With r2SCAN, we obtain for V2AlC (space group P63/mmc) (MAX-phase structure, in tension along [10-10], other stresses relaxed) an ε_trans along [1̄21̄0] at ε_axial = +15% of -1.3 %, an ε_trans along [1̄21̄0] at ε_axial = +17.5% of -1.5 %, an ε_trans along [1̄21̄0] at ε_axial = +20% of -1.6 %, an ε_trans along [1̄21̄0] at ε_axial = +22.5% of -1.8 %, an ε_trans along [1̄21̄0] at ε_axial = +25% of -1.9 % and an ε_trans along [1̄21̄0] at ε_axial = +27.5% of -2.0 %.
With r2SCAN, we obtain for Rh (space group Fm3̄m) (uniaxial tension along [111] superimposed on a constant hydrostatic pressure of 4 GPa, other stress components relaxed, stress and strain relative to the hydrostatic state) (remark: run without spin, though a magnetic state lies lower at the highest stress; past the first instability in r2SCAN) an ε_trans along [11̄0] at ε_axial = +10% of -1.7 %, an ε_trans along [11̄0] at ε_axial = +12.5% of -2.0 %, an ε_trans along [11̄0] at ε_axial = +15% of -2.3 %, an ε_trans along [11̄0] at ε_axial = +17.5% of -2.6 %, an ε_trans along [11̄0] at ε_axial = +20% of -2.9 % and an ε_trans along [11̄0] at ε_axial = +22.5% of -3.1 %.
Calculations on CdTe (space group F4̄3m) (compressive loading in the [100] direction, uniaxial stress state) with r2SCAN (remark: past the first instability in r2SCAN) yield a lateral strain ε_lat parallel to [010] at 30% axial shortening of 12.8 %.
With r2SCAN, we obtain for an ordered alloy with Bi on 1 of 8 P sites in InP (space group F-43m) (neutral In8P7Bi cell of symmetry F-43m, in tension along [111], other stresses relaxed) an ε_trans along [11̄0] at ε_axial = +1% of -0.2 %, an ε_trans along [11̄0] at ε_axial = +2.5% of -0.5 %, an ε_trans along [11̄0] at ε_axial = +5% of -1.0 %, an ε_trans along [11̄0] at ε_axial = +7.5% of -1.4 %, an ε_trans along [11̄0] at ε_axial = +10% of -1.7 % and an ε_trans along [11̄0] at ε_axial = +12.5% of -1.9 %.
Calculations on InN (space group P6₃mc) (wurtzite phase, under uniaxial tensile stress in the [21̄1̄0] direction) with r2SCAN yield an ε_trans along [0001] at ε_axial = +15% of -4.4 %, an ε_trans along [0001] at ε_axial = +17.5% of -5.4 %, an ε_trans along [0001] at ε_axial = +18.7% of -6.1 % and an ε_trans along [0001] at ε_axial = +20% of -7.0 %.
With r2SCAN, we obtain for an ordered alloy with Mn substituting for 1 of 8 Ti atoms in TiN (space group Fm3̄m) (neutral Ti7MnN8 cell of symmetry Fm-3m, in tension along [100], other stresses relaxed) an ε_trans along [010] at ε_axial = +1% of -0.2 %, an ε_trans along [010] at ε_axial = +2.5% of -0.5 %, an ε_trans along [010] at ε_axial = +5% of -0.9 %, an ε_trans along [010] at ε_axial = +7.5% of -1.3 %, an ε_trans along [010] at ε_axial = +10% of -1.7 % and an ε_trans along [010] at ε_axial = +12.5% of -2.1 %.
Calculations on CuI (space group F4̄3m) (tensile axis ∥ [111], all other σij = 0) with r2SCAN yield a lateral strain normal to both the tensile axis and [11̄0] at 1% elongation of -0.3 %, a lateral strain normal to both the tensile axis and [11̄0] at 2.5% elongation of -0.7 %, a lateral strain normal to both the tensile axis and [11̄0] at 5% elongation of -1.3 %, a lateral strain normal to both the tensile axis and [11̄0] at 7.5% elongation of -1.9 %, a lateral strain normal to both the tensile axis and [11̄0] at 10% elongation of -2.4 % and a lateral strain normal to both the tensile axis and [11̄0] at 12.5% elongation of -2.8 %.
With r2SCAN, we obtain for Ni₂Al₃ (space group P3̄m1) (D5₁₃ structure, uniaxial tension along [21̄1̄0], all other stress components relaxed) a lateral strain normal to both the tensile axis and [011̄0] at 1% elongation of -0.1 %, a lateral strain normal to both the tensile axis and [011̄0] at 2.5% elongation of -0.3 %, a lateral strain normal to both the tensile axis and [011̄0] at 5% elongation of -0.7 %, a lateral strain normal to both the tensile axis and [011̄0] at 7.5% elongation of -1.0 %, a lateral strain normal to both the tensile axis and [011̄0] at 10% elongation of -1.3 % and a lateral strain normal to both the tensile axis and [011̄0] at 12.5% elongation of -1.4 %.